{"compound": "CuLuO2", "space_group": "R-3m", "method": "r2SCAN+U+rVV10", "cell volume per atom [A^3/atom]": 14.4}
{"compound": "PaAlKN3", "space_group": "Cmcm", "method": "r²SCAN", "cell volume per atom [A^3/atom]": 17.7}